According to DFT-HSE06, TiSi2-type RuAl₂ (-1% biaxial strain in the (001) plane) has a calculated min. direct gap of 1.766 eV, a strain energy of 3.427 meV/atom and an average in-plane stress (tensile positive) of -4.115 GPa. According to DD-RSH-CAM, tetragonal RbN₃ in I4/mcm (on the lattice of KN3) has a calculated min. direct gap of 7.748 eV.